First-principles data

CH$_2$N* → CH$_2$* + N* on Ru(0001); harmonic transition-state theory on RPBE//rev-vdW-DF2; 200 °C forward rate constant, log10(k/s⁻¹): -1.5; 300 °C forward rate constant, log10(k/s⁻¹): 1.2; 400 °C forward rate constant, log10(k/s⁻¹): 3.0; log10 of the reverse rate coefficient in s⁻¹ per surface site at 300 °C, for unit coverages of the reacting species: -2.6
the reaction CH3NH* → CH3N* + H* on Si-terminated NbSi2(10-12); harmonic transition-state theory on r2SCAN+rVV10//rev-vdW-DF2 (remark: the same calculation in rev-vdW-DF2 missed its lab check on barriers); 200 °C forward rate constant, log10(k/s⁻¹): 1.0; 300 °C forward rate constant, log10(k/s⁻¹): 3.2; 400 °C forward rate constant, log10(k/s⁻¹): 4.8; log10 of the reverse rate coefficient in s⁻¹ per surface site at 300 °C, for unit coverages of the reacting species: 0.6
CF$_3$* → CF$_2$* + F* on Rh(211); harmonic transition-state theory on rev-vdW-DF2 (remark: this method missed its lab check on barriers); 200 °C forward rate constant, log10(k/s⁻¹): 10.7; 300 °C forward rate constant, log10(k/s⁻¹): 11.1; 400 °C forward rate constant, log10(k/s⁻¹): 11.3; log10 of the reverse rate coefficient in s⁻¹ per surface site at 300 °C, for unit coverages of the reacting species: 3.7
the reaction CCCC* → 2 C2* on Al-terminated θ-CuAl2(001); harmonic transition-state theory on optB88-vdW//rev-vdW-DF2 (remark: the same calculation in rev-vdW-DF2 missed its lab check on barriers; the surface itself rearranges); 200 °C forward rate constant, log10(k/s⁻¹): 2.2; 300 °C forward rate constant, log10(k/s⁻¹): 4.1; 400 °C forward rate constant, log10(k/s⁻¹): 5.5; log10 of the reverse rate coefficient in s⁻¹ per surface site at 300 °C, for unit coverages of the reacting species: 3.6
MoOBr$_3$* → MoOBr$_2$* + Br* on Mo(111); harmonic transition-state theory on rev-vdW-DF2 (remark: this method missed its lab check on barriers); 200 °C forward rate constant, log10(k/s⁻¹): 12.1; 300 °C forward rate constant, log10(k/s⁻¹): 12.1; 400 °C forward rate constant, log10(k/s⁻¹): 12.1; log10 of the reverse rate coefficient in s⁻¹ per surface site at 300 °C, for unit coverages of the reacting species: -3.5
the reaction SiI* → I* + Si* on Ni/Si-terminated NiSi(111); harmonic transition-state theory on r2SCAN+rVV10//rev-vdW-DF2 (remark: the same calculation in rev-vdW-DF2 missed its lab check on barriers); 200 °C forward rate constant, log10(k/s⁻¹): 7.8; 300 °C forward rate constant, log10(k/s⁻¹): 8.6; 400 °C forward rate constant, log10(k/s⁻¹): 9.1; log10 of the reverse rate coefficient in s⁻¹ per surface site at 300 °C, for unit coverages of the reacting species: 4.8
reaction AlCpI* → AlI* + (Cp)* on Al-terminated γ-TiAl(110); harmonic transition-state theory on optB88-vdW//rev-vdW-DF2 (remark: the same calculation in rev-vdW-DF2 missed its lab check on barriers); 200 °C forward rate constant, log10(k/s⁻¹): 8.6; 300 °C forward rate constant, log10(k/s⁻¹): 9.3; 400 °C forward rate constant, log10(k/s⁻¹): 9.8; log10 of the reverse rate coefficient in s⁻¹ per surface site at 300 °C, for unit coverages of the reacting species: 10.6
CH$_3$CCH_ads → CH$_3$CC_ads + H_ads on silicon-terminated tetragonal MoSi$_2$(112); harmonic transition-state theory on r2SCAN+rVV10//rev-vdW-DF2 (remark: the same calculation in rev-vdW-DF2 missed its lab check on barriers); 200 °C forward rate constant, log10(k/s⁻¹): 4.6; 300 °C forward rate constant, log10(k/s⁻¹): 6.1; 400 °C forward rate constant, log10(k/s⁻¹): 7.2; log10 of the reactive sticking probability at 300 °C: 0.0